{"compound": "a-InGaZnO4 at a low density of 5.53 g/cm³", "system": "In atom (bonded to 5 O; 2.84 Å from the defect) at interstitial H (charge +1; as a hydroxyl; nearest metals Ga at 2.3 Å, In at 2.8 Å, In at 2.9 Å, In at 3.2 Å and In at 3.3 Å)", "method": "DFT-r2SCAN", "remark": "not checked against measurements; a learned potential made the glass; without the cell's charged background, about 0.2 eV higher per unit of positive charge; with the core hole its sign may differ", "In 1s binding energy shift in the initial-state approximation, relative to the In mean in the pristine film [eV]": 0.28, "In 1s binding energy shift in the initial-state approximation, relative to the same atom without the defect [eV]": 0.29}